Calculated properties

Zn5S4Se (space group R3m, #160); PBE0+D3(BJ); calculated electronic band gap 3.3 eV